RPBE predicts that Hf on W's site in W in Im-3m (remark: the same calculation in PBEsol missed its lab check) has a defect relaxation volume of 3.9 Å^3, a formation energy sensitivity to equibiaxial tensile strain in the (110) plane, ∂E_form/∂ε of -84 meV/% and a ∂E_form/∂ε for [100] uniaxial loading with free lateral relaxation, tensile strain positive of -32 meV/%. r2SCAN on r2SCAN+rVV10 geometries predicts that a substrate-free Hf0.5Zr0.5O2 film with a thickness of 6 cation layers, cut parallel to the (010) plane of the polar Pca21 crystal (polar along c, Hf and Zr ordered in alternate layers, after adsorption of 1 HCl on each face of the 27 Å² cell) (remark: not checked against measurements; sensitive to the arrangement of H) has an absolute vacuum-level difference between the two surfaces of 0.00 eV. HSE06 ΔSCF on r2SCAN+rVV10 geometries gives a surface Hf atom (bonded to 3 O and 4 F, and to O of the adsorbate; 2.1 Å below the adsorbate-free surface's top heavy atom) beside intact adsorbed iPrOH on fluorinated m-HfO2(-111) slab with 18.3 F atoms per nm² of surface (coverage = 0.76/nm2) (remark: its lab check passed, but had no case like this; the surface is metastable, as it has a lower form; its calibration, in a metal, may not carry over; a bond of the surface opens; less sure for a transition metal in a compound) a Hf 4f7/2 core-electron binding energy (CEBE) from the adsorbate-free substrate's vacuum level on a scale anchored to one measured line of 24.92 eV. HSE06-D3//r2SCAN+rVV10 gives CO adsorbed on a free monolayer of h-BN (coverage 0.74 per nm², intact) (remark: not checked against measurements) an E_ads (negative for stable adsorption) of -0.13 eV. HSE06 (relaxed in HSE06) + transition-state theory with r2SCAN prefactors predicts that H_i in a melt-quenched a-InGaZnO4 model, dT/dt = -3 K/ps during the quench (sample #3, 168 atoms) (remark: a learned potential made the glass; the activation energy is too high, to judge by measurements) has a log10 D (cm²/s) at 100 °C, q = +1 of -16.8, a log10 D (cm²/s) at 200 °C, q = +1 of -13.7, a log10 D (cm²/s) at 300 °C, q = +1 of -11.7 and a log10 D (cm²/s) at 400 °C, q = +1 of -10.2. transition-state theory on RPBE predicts that a lone Ta adatom at a square-microfaceted A step on Co(0001) (remark: the same calculation in r2SCAN+rVV10 missed its lab check on barriers) has a rate constant k(25 °C) per path for hops along the step's lower edge of 140000 s⁻¹, a rate constant k(100 °C) per path for hops along the step's lower edge of 4e+06 s⁻¹, a rate constant k(250 °C) per path for hops along the step's lower edge of 1.8e+08 s⁻¹ and a rate constant k(400 °C) per path for hops along the step's lower edge of 1.4e+09 s⁻¹. RPBE//r2SCAN+rVV10 gives the reaction Si* + F* + Hacac(g) → Si(acac)* + HF(g) at a top Si atom (originally bonded to 3 N and 1 F) on β-Si3N4(0001) surface terminated with 6.0 F and 6.0 NH per nm² (lateral cell area of 1.50 nm²) (remark: not checked against measurements) a ΔE_rxn for the ligand-uptake step of 1.39 eV. r²SCAN gives an O atom (bonded to 4 Zn; 3.29 Å from the defect) at interstitial H (charge -1; as a hydroxyl; nearest metals In at 2.3 Å, Zn at 2.4 Å, Zn at 2.5 Å, Zn at 2.5 Å and Zn at 2.6 Å) in amorphous indium zinc oxide with an atomic In:Zn ratio of 1:5 (remark: such values missed their lab check; a learned potential made the glass; metals trap two of the electrons, and in HSE06 such forms are almost never as stable as charge +1; the sign means little, as η is near 1) a nuclear quadrupole coupling constant C_Q of ¹⁷O of -1.06 MHz and an asymmetry parameter η of the electric field gradient tensor of 0.99. r2SCAN+rVV10 gives the band of the umbrella of CH3 bonded to Si (3 modes per cell) at the reacting site after the step Si-H* + SiMe3(NMe2) → Si-SiMe3* + HNMe2 on Si0.5Ge0.5(100)-(2×1), with one H on each dimer atom (1.2 nm² cell) (remark: one random arrangement of the alloy; the product may have lower forms) a lowest harmonic frequency in the band of 1255 cm⁻¹, a harmonic wavenumber of the highest mode in the band of 1267 cm⁻¹, a harmonic infrared absorption frequency for surface-normal polarisation of 1262 cm⁻¹ and an IR frequency in the harmonic approximation, with the E-field along the surface of 1256 cm⁻¹. LAK on r2SCAN geometries gives an In atom (neighbours O at 2.08, 2.08, 2.13, 2.20 and 2.22 Å; nearest metal Ga at 3.18 Å; 4.36 Å from the defect) at an O vacancy (charge +1; the missing O was bonded to 3 In and 1 Ga; nearest metals Ga at 1.7 Å, In at 2.2 Å, In at 2.5 Å, In at 2.9 Å and In at 3.4 Å) in amorphous oxide with a metal composition of In:Ga:Zn = 3:1:1 (remark: a learned potential made the glass; this form is never the stable one in HSE06) a local s spin magnetization inside the PAW sphere of 0.001 electrons, an atomic p spin population (PAW sphere) of 0.000 electrons and a d component of the site-projected spin magnetisation (PAW sphere) of 0.000 electrons. rev-vdW-DF2//r2SCAN+rVV10 predicts that SiMe3(NHSiMe3) adsorbed on a free monolayer of MoS2, with one top S in 16 missing (coverage 0.72 per nm², intact) (remark: not checked against measurements) has an E_ads (negative for stable adsorption) of -0.61 eV. RPBE//rev-vdW-DF2 predicts that the transfer of one hydrogen atom from adsorbed Mo(OH) to the Mo/N-terminated β-Mo2N(001) surface to leave adsorbed MoO (remark: this method puts whole depositions too far uphill) has an energy change of the surface reaction, each species adsorbed on its own of -0.16 eV. PBE0-D3(BJ) gives gaseous [AlMe2Br]2 a r(Al-C) between the central atom and the ligand of 1.943 Å, a r(Al-Br) between the central atom and the ligand of 2.477 Å, a q(Al) of the central atom, IAO of 0.96 e, a net Bader charge on the Al center of 2.31 e and a M···M distance (M = central atom) of 3.399 Å. transition-state theory on HSE06-D3(BJ)//r2SCAN+rVV10 predicts that the reaction O-H* + Mo(NtBu)2(NMe2)2 → O-Mo(NtBu)(NHtBu)(NMe2)2* (Mo(NtBu)2(NMe2)2 = bis(tert-butylimido)bis(dimethylamido)molybdenum) on methylated amorphous SiO2 (a model of SiOCH), with 2.8 Si-CH3 and 1.4 OH per nm² (1.45 nm² cell, gas at 10 Pa) (remark: r2SCAN+rVV10 missed its lab check on sticking probabilities; one patch of a glass that a learned potential made; the product can fall back, so it assumes a further step that takes 1 s; the slab may have a lower form; with estimated vibrations) has a log10 of the site-normalized net reaction rate in s⁻¹ at 150 °C, with competing channels neglected of -2.1, a log10 of the site-normalized net reaction rate in s⁻¹ at 250 °C, with competing channels neglected of -5.1, a log10 of the site-normalized net reaction rate in s⁻¹ at 350 °C, with competing channels neglected of -7.1 and a log10 of the site-normalized net reaction rate in s⁻¹ at 450 °C, with competing channels neglected of -8.5. optB88-vdW//rev-vdW-DF2 gives the reaction RuF* + H* → Ru* + HF* on Ru/Si-terminated CsCl-type RuSi(110) (remark: the same calculation in rev-vdW-DF2 missed its lab check; the saddle is only one stage's, and another may be higher; DFT didn't follow the whole path) an activation energy relative to the separately adsorbed reactants of 1.03 eV. transition-state theory on optB88-vdW//r2SCAN+rVV10 predicts that bis(cyclopentadienyl)dihydridomolybdenum adsorbed on a full inhibitor layer of acetylacetone (enol) (bound by Hacac + OH* → C5H7O2* + H2O; 3.6 per nm²), less one molecule per cell, on a-Al2O3 with an OH site density of 7.2 sites/nm² (lateral cell area: 1.11 nm²) (remark: not checked against measurements; one patch of a glass that a learned potential made; the slab has a lower form; with estimated vibrations) has an Arrhenius Ea for molecular desorption at 250 °C of 0.72 eV, a common logarithm of k_des in s⁻¹ for the molecularly adsorbed species leaving intact at 150 °C of 8.5, a common logarithm of k_des in s⁻¹ for the molecularly adsorbed species leaving intact at 250 °C of 10.1 and a common logarithm of k_des in s⁻¹ for the molecularly adsorbed species leaving intact at 350 °C of 11.2. r2SCAN+rVV10//rev-vdW-DF2 gives AlH2(N(CH3)3) adsorbate on the Al/Co-terminated (110) surface of CoAl (remark: the same calculation in rev-vdW-DF2 missed its lab check; the slab's lower magnetic state isn't used) a formation energy referenced to solid Al and gas-phase CH4, NH3 and H2 of -0.42 eV. DD-PBE0 on r2SCAN geometries gives an extra Ru atom in amorphous Al3O3N (charge 0, mean over cells' lowest sites) (remark: not checked against measurements; a learned potential made the glass) a solution energy (atomic Ru reference) of -1.29 eV. optB88-vdW//rev-vdW-DF2 gives CH3CNCH2 on the Al/Ir-terminated (110) surface of IrAl (remark: the same calculation in rev-vdW-DF2 missed its lab check) a ΔEf (vs. CH4(g), NH3(g), H2(g)) of 3.08 eV. LC-ωPBE predicts that an unsaturated As bond with As, Ga and In back-bonds, one each, near the interface of Al2O3 on As-terminated In0.5Ga0.5As(001) (1.4 Å into the In0.5Ga0.5As from interface 2, the lower As-terminated (001) face of In0.5Ga0.5As against Al2O3, total charge 0, reaction: among the atoms of As• + H2O, a step that breaks O-H and forms As-H) (remark: one path at one site in one model; the reactants have a lower arrangement; not checked against measurements) has an EFS − EIS of -0.19 eV. ωB97M-V//ωB97X-D3(BJ) gives gaseous IrOBr (name: bromooxoiridium) (remark: not checked against measurements) a first vertical ionization energy of 9.92 eV, an adiabatic ionization potential of 9.82 eV and an EA_vert of 2.49 eV. r2SCAN+rVV10 gives a free-standing (10-10) film of 6 cation layers cut from wurtzite (P63mc) AlN (at -2% biaxial strain, bare) (remark: not checked against measurements) a polar displacement at the film center normalized to the bulk value (along the bulk polar direction) of 100 %, a mid-film cation–anion polar displacement (in-plane magnitude) of 0.561 Å and a magnitude of the relative cation–anion displacement along the surface normal in the middle of the slab of 0.000 Å. ωB97M-V//ωB97X-D3(BJ) predicts that the gas-phase dissociation SiF3(OPh)⁺ → SiF2(OPh) + F⁺ (remark: not checked against measurements) has a D(0 K) of 15.74 eV. PBEsol predicts that rutile TiO2–SiO2 with (100) superlattice ordering (P2/m, 5:1 cation planes per period, zero-stress geometry, ideal rutile frame, monodomain, fixed strain, 0 K) (remark: the same calculation in r2SCAN+rVV10 missed its lab check; undoped rutile TiO2 comes out much too soft) has a dielectric constant perpendicular to the layers from a finite difference between ±1 MV/cm of 67.5, a field-induced out-of-plane polarization at 1 MV/cm of 5.88 μC/cm2 and an energy stored per unit volume at 1 MV/cm along the layer normal of 2.93 J/cm³. rev-vdW-DF2 gives the reaction Rh(C2H5)(PF3)2* → Rh(PF3)2* + C2H5* on Rh(111) a Rh–C distance in the transition state, breaking bond of 2.38 Å, an imaginary frequency of the transition state (magnitude, rigid slab) of 363 cm⁻¹, a net QTAIM charge on the adsorbate in the transition state of -0.10 e and a ZPE correction to the forward barrier of -0.09 eV. HSE06//r2SCAN+rVV10 predicts that the Mo monomer on monolayer WSe2 (remark: the same calculation in r2SCAN+rVV10 missed its lab check on barriers) has an Ed (hopping, easiest direction) of 0.028 eV. ωB97M-V//ωB97X-D3(BJ) gives gas-phase ligand exchange between Si(CH3)4 and BH3 to form SiH(CH3)3 and BH2CH3 an Eckart-barrier tunneling enhancement factor at the highest saddle point at 100 °C of 1, an Eckart-barrier tunneling enhancement factor at the highest saddle point at 200 °C of 1, an Eckart-barrier tunneling enhancement factor at the highest saddle point at 300 °C of 1 and an Eckart-barrier tunneling enhancement factor at the highest saddle point at 400 °C of 1. r²SCAN gives O on C's site next to interstitial H in 4H-SiC in P63mc (4H polytype, charge -1, C1 symmetry, local vibrational mode: the 4th highest of 4, an asymmetric Si-O-Si stretch) (remark: may lie within the host's longitudinal optical band) a ²⁸Si→³⁰Si isotope shift of the harmonic frequency for one Si atom 1.62 Å from the defect's O of -3.9 cm⁻¹. HSE06-D3(BJ)//r2SCAN+rVV10 with a CCSD(T) cluster correction gives the reaction GeH4(g) → GeH3* + H* (dissociative adsorption) at the two atoms of the upper terrace's last dimer (bare Si and bare Si) on stepped Si(001)-(2×1) with rebonded SB steps, H-terminated except at the reaction site (4.73 nm² slab cell) (remark: r2SCAN+rVV10 missed its lab check on barriers) an energy barrier measured from the adsorbed state of 0.35 eV, an apparent barrier referenced to separated reactants of 0.27 eV, a reverse barrier of 2.61 eV and an overall reaction barrier, maximum energy rise from any state to a subsequent state of 0.35 eV. r2SCAN+rVV10 predicts that single Zr atom on free-standing ML 1H-MoS2 with a pair of nearest-neighbour vacant S columns (remark: not checked against measurements; a trap on the path costs more to leave; assumes that the spin changes freely; leaving the opening costs more) has a penetration barrier through the sheet from the landing site of 2.39 eV. harmonic transition-state theory on rev-vdW-DF2 gives the reaction P2* → 2 P* on Ni-terminated δ-Ni2Si(100) (axes b < a < c) (remark: this method missed its lab check on barriers; the saddle has no imaginary mode on a rigid slab; the barrier may be too low, as DFT didn't follow the whole path) a 200 °C forward rate constant, log10(k/s⁻¹) of 10.3, a 300 °C forward rate constant, log10(k/s⁻¹) of 10.7 and a 400 °C forward rate constant, log10(k/s⁻¹) of 11.1. rev-vdW-DF2 gives TaBr5 in Pnma, #62 (remark: not checked against measurements) a ΔEf (from solid Ta and Br₂ gas) of -1.18 eV per atom.